| formula | space group | system | method | remark | result |
|---|---|---|---|---|---|
| Ba1 O3 Pd1 | P6_3mc, hexagonal | - | BLYP | - | stiffness matrix element C44 9.88 GPa; Poisson's ratio (Hill) 0.330 |
| Ba2 Mo1 O6 Ti1 | Fm-3m, cubic | neutral missing Mo atom (v(Mo)), 40-atom supercell | r²SCAN | - | mean outward displacement of first-shell atoms from the defect site 0.197 Å; largest displacement of a host atom 0.204 Å |
| ZrTa4Nb3N8 | P3m1 | - | PET-OMat-S (machine-learned potential) | - | bulk modulus 325 GPa |
| Ag3 Li1 O6 Ru2 | C2/m, monoclinic | (010) facet, film 4.4 angstroms in thickness | PBEsol | - | net spin moment 0.13 μB per atom |
| Hf3ZrC4 | P4/mmm | (110) surface, 6.9 Å film | HISS | doubtful: it includes the strain energy of another functional's geometry | surface energy γ 1.91 J m⁻² |
| Cu1 Ni1 P2 Sr2 | P-6m2, hexagonal | (11-20) facet, film 4.0 angstroms in thickness | PBEsol | - | surface energy γ 1.08 J m⁻² |
| Ca1 Ni1 Sb2 | P4/nmm, tetragonal | - | PBEsol+DMFT | - | calculated bandgap energy 0.00 eV |
| MgAg3ZnGa | P21/m | neutral Zn-on-Ga antisite, 36-atom cell | HSE06 | - | N(E) within ~0.4 eV of EF 0.233 states/eV per atom |
| PdCuGaO4 | Imma | neutral Ga-on-Cu antisite, 28-atom cell | r²SCAN+D3(BJ)-ATM | - | calculated gap between the highest occupied and lowest unoccupied levels 0.000 eV |
| In2Al3P3As2 | Imm2 | (100) surface, 8.1 Å film | LDA | - | calculated lowest direct bandgap 1.511 eV |
| F6 Hf1 Li2 | P-31m, trigonal | neutral missing F atom (v(F)), 27-atom supercell | HSE06 | - | mean outward displacement of first-shell atoms from the defect site 0.064 Å; largest displacement of a host atom 0.094 Å |
| Sc4PdIn3 | P4/mmm | (110) surface, 7.0 Å film | HSE06 | doubtful: it includes the strain energy of another functional's geometry | surface energy γ 1.12 J m⁻² |
| Hg1 Mg1 S3 Zn1 | P3m1, trigonal | neutral missing Zn atom (v(Zn)) (site 2 of 2), relative to the pure elements, supercell of 48 atoms | LDA | doubtful: it includes the strain energy of another functional's geometry | formation enthalpy 3.94 eV |
| Ge1 Ru1 Sm1 | P4/nmm, tetragonal | - | PBEsol+DMFT | - | maximum long-time d-shell magnetic moment in the paramagnetic phase 0.085 μB; largest instantaneous d-shell moment m_inst 1.468 μB; m*/m_band 1.057 |
| Be4Hg2Zn2Te5Se3 | Cm | - | MACE-MPA-0+D3(BJ) (machine-learned potential) | - | frequency of the highest optical mode at Γ in the computed cell 518.4 cm^-1; ΔH_mix relative to Be2HgZnTe4 (P3m1) and Be2HgZnSe4 (P3m1) 14.80 meV atom⁻¹ |
| Mg4 Zn3 | P6/mmm, hexagonal | neutral He interstitial (He(i)), 42-atom supercell | r²SCAN | - | N(E) within ~0.4 eV of EF 0.289 states/eV per atom |